Re2Al in I4/mmm, No. 139, oxygen displaced off-center from the aluminum lattice site by PBEsol + defect scattering theory (remark: not checked against measurements) → Tr(Δρ0)/(3c) (c → 0) 24.6 μΩ cm per at.%
Ni2Si in Pnma, No. 62, Ni_i center by PBEsol + defect scattering theory (remark: not checked against measurements; a host atom left its site as it relaxed; may depend on the cell's size; another form has nearly the same energy) → Tr(Δρ0)/(3c) (c → 0) 33.1 μΩ cm per at.%
LuSi in Cmcm, No. 63, V_Si center by PBEsol + defect scattering theory (remark: not checked against measurements) → Tr(Δρ0)/(3c) (c → 0) 56.9 μΩ cm per at.%
Ru2Al3 in I4/mmm, No. 139, nitrogen displaced off-center from the aluminum lattice site, Al 2a site by r²SCAN + defect scattering theory (remark: not checked against measurements; it's magnetic in only some functionals) → Tr(Δρ0)/(3c) (c → 0) 43.8 μΩ cm per at.%, a-axis residual resistivity per atomic percent in the dilute limit 26.0 μΩ cm per at.%, dilute-limit defect resistivity per at.% for current along c 79.4 μΩ cm per at.%
Ni2Al3 in P-3m1, No. 164, W_Al center, Al site, Wyckoff position 2d by RPBE + defect scattering theory (remark: not checked against measurements) → Tr(Δρ0)/(3c) (c → 0) 36.9 μΩ cm per at.%
Ir in Fm-3m, Au on Ir's site by r²SCAN + defect scattering theory (remark: spin-orbit coupling would change it) → residual resistivity increase per at.% of defects, dilute limit 2.46 μΩ cm per at.%
Al3Ir in P63/mmc, No. 194, V_Ir center by r²SCAN + defect scattering theory (remark: not checked against measurements; the lattice has imaginary phonons in one or more functionals; may not be converged with the cell's size) → Tr(Δρ0)/(3c) (c → 0) 31.8 μΩ cm per at.%, a-axis residual resistivity per atomic percent in the dilute limit 25.3 μΩ cm per at.%, dilute-limit defect resistivity per at.% for current along c 44.9 μΩ cm per at.%
CuAl in C2/m, No. 12, Mg_Al center, Al 2d site, unit cell with β = 125° by PBEsol + defect scattering theory (remark: not checked against measurements) → Tr(Δρ0)/(3c) (c → 0) 1.85 μΩ cm per at.%
Mo3Al in Pm-3n, No. 223, carbon displaced off-center from the molybdenum lattice site by LAK + defect scattering theory (remark: not checked against measurements) → residual resistivity increase per at.% of defects, dilute limit 38.6 μΩ cm per at.%
Ag in Fm-3m, Nb on Ag's site by PBEsol + defect scattering theory (remark: it's magnetic in only some functionals) → residual resistivity increase per at.% of defects, dilute limit 18.6 μΩ cm per at.%
ZrAl in Cmcm, No. 63, Zr_Al center by r²SCAN + defect scattering theory (remark: not checked against measurements) → Tr(Δρ0)/(3c) (c → 0) 39.2 μΩ cm per at.%, a-axis residual resistivity per atomic percent in the dilute limit 15.9 μΩ cm per at.%, Δρ0,b/c in the dilute limit 53.3 μΩ cm per at.%, dilute-limit defect resistivity per at.% for current along c 48.3 μΩ cm per at.%
Al3Nb in I4/mmm, No. 139, Si_Al center, Al site (2b) in the TiAl3-type structure by RPBE + defect scattering theory (remark: not checked against measurements; only the initial slope, as a whole at.% may add far less; may not be converged with the cell's size) → Tr(Δρ0)/(3c) (c → 0) 13.2 μΩ cm per at.%